r2SCAN+rVV10 predicts that antipolar o-HfO₂ (Pbca) with 6.25% Gd cation substitution compensated by 1.56% vacancies on the O sublattice (+2% biaxial strain relative to the polar phase's (111) plane, lowest-energy orientation for this phase, one Hf₃₀Gd₂O₆₃ SQS cell) has an effective number of nearest neighbors of Gd of 7.0, an average bond length of Gd of 2.336 Å, an effective number of nearest neighbors of Hf of 6.6, an average bond length of Hf of 2.140 Å, an effective number of nearest neighbors of O of 3.4 and an average bond length of O of 2.145 Å.